freestanding (011)-oriented monoclinic ZrO2 (P21/c) thin film with a thickness of 8 cation layers, with 1 HCl taken up on each face per 38 Å² cell by r2SCAN+rVV10 (remark: not checked against measurements) => surface stress fxx (x along the 5.13 Å cell edge, tensile > 0) -1.73 N/m, surface stress component perpendicular to the 5.13 Å axis (positive in tension) 1.69 N/m, shear surface stress along the 5.13 Å cell edge (absolute value) 0.15 N/m